Relaxed structures from a DFT study of Mg on B's site next to interstitial H in BN (P63/mmc); at the measured lattice

They can include metastable forms, forms that only their symmetry keeps from distorting, and reference structures, such as a clean host or a free molecule. Many lattices were held, and may come from another functional. Learned potentials proposed many of the starting structures, and made any amorphous part.

A supercell with the defect (83 B, 1 H, 1 Mg and 84 N atoms), relaxed in r2SCAN:
169
Lattice="-8.764 6.5056 -6.661 -8.764 6.5056 6.661 8.764 6.5056 -6.661" pbc="T T T"
N 0.121 11.497 -11.46
N -1.266 13.889 -11.483
Mg -1.324 12.266 -10.466
B -6.272 9.389 -8.317
B -3.771 9.387 -8.296
B -1.255 9.386 -8.268
B 1.254 9.388 -8.291
B 3.753 9.391 -8.334
N -5.016 10.115 -8.309
N -2.511 10.116 -8.264
N 2.499 10.115 -8.305
B -5.025 11.557 -8.3
N -6.267 12.283 -8.326
N -3.764 12.285 -8.268
N -1.26 12.285 -8.312
B -6.269 13.73 -8.326
B -3.769 13.737 -8.268
N -5.014 14.453 -8.312
B -5.016 15.902 -8.321
N -6.266 16.621 -8.332
N -0.005 10.114 -8.241
B -2.534 11.549 -8.217
B 0.02 11.548 -8.224
B -1.258 13.762 -8.22
N -2.512 14.457 -8.24
B 4.963 5.819 -5.161
N 5.01 7.262 -5.082
B -10.004 10.162 -5.058
B -7.477 14.459 -5.067
N -9.998 15.919 -5.079
N -7.458 15.883 -5.097
B -6.224 16.635 -5.059
N -6.207 5.069 -5.046
N -3.726 5.073 -5.017
N -1.237 5.076 -4.989
N 1.252 5.079 -4.98
N 3.736 5.081 -5.035
B -4.979 5.796 -5.024
B -2.486 5.799 -4.999
B 0.005 5.803 -4.984
B 2.494 5.808 -5.001
N -4.993 7.244 -4.997
N -2.49 7.244 -4.996
N 0.008 7.247 -4.989
N 2.506 7.253 -5.012
B -6.262 7.96 -4.975
B -3.747 7.964 -4.994
B -1.243 7.967 -4.988
B 1.257 7.973 -4.994
B 3.761 7.98 -5.039
B 6.283 8.028 -5.014
N -6.246 9.415 -4.999
N -3.741 9.41 -4.991
N -1.241 9.413 -4.987
N 1.258 9.417 -4.989
N 3.758 9.427 -5.022
N -8.742 9.454 -5.046
B -4.996 10.129 -4.998
B -2.493 10.132 -4.986
B 0.008 10.137 -4.981
B 2.509 10.142 -4.994
B -7.495 10.152 -5.028
N -10.004 11.606 -5.039
N -7.49 11.596 -5.03
N -4.987 11.576 -5.006
N -2.488 11.578 -4.995
N 0.01 11.582 -4.98
B -8.747 12.316 -5.035
B -6.236 12.302 -5.021
B -3.74 12.3 -4.996
B -1.239 12.304 -4.976
N -6.226 13.74 -5.038
N -3.732 13.744 -5.002
N -1.236 13.748 -4.983
N -8.744 13.755 -5.042
B -9.998 14.479 -5.049
B -4.981 14.469 -5.024
B -2.486 14.471 -4.989
N -4.972 15.91 -5.035
B -8.694 16.632 -5.008
B -7.484 5.768 -4.927
N -7.506 7.244 -4.918
B -8.775 8 -4.935
B -2.509 2.886 -1.673
B -0.008 2.884 -1.661
N -3.762 3.609 -1.678
N -1.258 3.609 -1.675
N 1.245 3.609 -1.666
B -3.76 5.054 -1.672
B -1.258 5.053 -1.677
B 1.242 5.053 -1.67
N -5.014 5.778 -1.651
N -2.51 5.777 -1.68
N -0.006 5.777 -1.679
B -5.013 7.223 -1.655
B -2.51 7.222 -1.681
B -0.006 7.222 -1.68
N -3.763 7.946 -1.676
N -1.258 7.945 -1.685
N 1.246 7.946 -1.679
B -6.266 9.394 -1.657
B -3.762 9.391 -1.687
B -1.257 9.39 -1.684
B 1.245 9.392 -1.671
N -12.527 10.119 -1.657
N -7.518 10.118 -1.652
N -5.015 10.115 -1.682
N -2.51 10.113 -1.695
N -0.006 10.114 -1.675
B -15.033 11.561 -1.662
B -12.528 11.565 -1.668
B -10.022 11.566 -1.666
B -7.517 11.564 -1.675
B -5.014 11.56 -1.695
B -2.51 11.559 -1.694
B -0.006 11.559 -1.659
N -13.779 12.285 -1.669
N -11.275 12.287 -1.671
N -8.77 12.287 -1.673
N -6.266 12.284 -1.688
N -3.763 12.283 -1.7
N -1.26 12.282 -1.666
B -13.782 13.729 -1.66
B -11.276 13.73 -1.661
B -8.768 13.73 -1.665
B -6.263 13.729 -1.683
B -3.761 13.729 -1.688
B -1.258 13.729 -1.659
N -15.032 14.452 -1.657
N -12.527 14.453 -1.657
N -7.517 14.453 -1.663
N -5.014 14.452 -1.687
N -2.51 14.452 -1.677
B -6.259 5.053 -1.623
N -7.516 5.779 -1.568
B -7.513 7.228 -1.59
N -6.267 7.947 -1.63
N -8.77 7.951 -1.567
B -11.276 9.404 -1.627
B -8.769 9.402 -1.622
N -10.023 10.119 -1.64
N -10.022 14.455 -1.649
H -1.801 11.996 0.928
N -2.601 11.529 1.367
B -2.508 10.093 1.501
N -2.513 2.966 1.571
B -3.757 3.661 1.609
N -3.756 5.102 1.639
B -2.494 5.813 1.633
N -2.494 7.255 1.637
N -3.763 9.4 1.626
B -12.494 10.134 1.647
B -5.01 10.137 1.637
N -6.256 5.082 1.677
B -7.504 5.802 1.688
B -5.006 5.809 1.67
N -7.504 7.246 1.692
N -5.008 7.249 1.683
B -8.752 7.969 1.689
B -6.255 7.972 1.687
B -3.753 7.961 1.656
N -11.245 9.409 1.667
N -8.752 9.413 1.686
N -6.257 9.416 1.677
B -10.001 10.137 1.678
B -7.507 10.14 1.684
N -7.519 5.777 5.002
B -7.521 7.222 5.011
N -8.771 7.946 5.003
